With PBE, we obtain for a nanosheet of TiPbTe3 [R3m] (1 monolayer) (remark: doubtful: it includes the strain energy of another functional's geometry) an enthalpy of formation of -0.6 eV atom⁻¹. Calculations on Ga3InCd2S8 [C2] with PBEsol yield a CBM effective mass of 0.21 m_e.